- ramsdellite manganese(IV) oxide(1 0 0): the study of adsorption in HSE06+D4 (starting from r2SCAN's structures) energy of adsorption of H2O from the D4-corrected HSE06 hybrid functional -1.13 eV, energy of adsorption of NH3 from the D4-corrected HSE06 hybrid functional -1.59 eV, E_ads(H2O) − E_ads(NH3) (HSE06+D4) 0.45 eV
- Ag2HfTeO6(0001) [P-31c]: the study of adsorption in HSE06+D4 (starting from r2SCAN's structures) energy of adsorption of H2O from the D4-corrected HSE06 hybrid functional -0.58 eV, energy of adsorption of NH3 from the D4-corrected HSE06 hybrid functional -0.79 eV, E_ads(H2O) − E_ads(NH3) (HSE06+D4) 0.21 eV
- ordered Hf0.5Ti0.5O2(0 0 1) [C2/m]: the study of adsorption in HSE06+D4 (starting from r2SCAN's structures) energy of adsorption of H2O from the D4-corrected HSE06 hybrid functional -0.78 eV, energy of adsorption of NH3 from the D4-corrected HSE06 hybrid functional -1.09 eV, E_ads(H2O) − E_ads(NH3) (HSE06+D4) 0.31 eV
- KInO2(10-14) [R-3m]: the study of adsorption in HSE06+D4 (starting from r2SCAN's structures) energy of adsorption of H2O from the D4-corrected HSE06 hybrid functional -0.92 eV
- LaBi2CuO4Br2(0 0 1) [I-4m2], slab: large: the study of adsorption in HSE06+D4 (starting from r2SCAN's structures) energy of adsorption of H2O from the D4-corrected HSE06 hybrid functional -0.60 eV, energy of adsorption of NH3 from the D4-corrected HSE06 hybrid functional -0.94 eV, E_ads(H2O) − E_ads(NH3) (HSE06+D4) 0.34 eV
- Cu3Ga2IrO6(1 3 -1) [C2/m]: the study of adsorption in HSE06+D4 (starting from r2SCAN's structures) energy of adsorption of H2O from the D4-corrected HSE06 hybrid functional -1.42 eV
- Al8SnO14(1 0 0) [C2/m]: the study of adsorption in HSE06+D4 (starting from r2SCAN's structures) energy of adsorption of H2O from the D4-corrected HSE06 hybrid functional -0.82 eV, energy of adsorption of NH3 from the D4-corrected HSE06 hybrid functional -1.12 eV, E_ads(H2O) − E_ads(NH3) (HSE06+D4) 0.29 eV
- MnTi4O10(2 1 1) [I41/a]: the study of adsorption in HSE06+D4 (starting from r2SCAN's structures) energy of adsorption of H2O from the D4-corrected HSE06 hybrid functional -0.94 eV, energy of adsorption of NH3 from the D4-corrected HSE06 hybrid functional -1.50 eV, E_ads(H2O) − E_ads(NH3) (HSE06+D4) 0.57 eV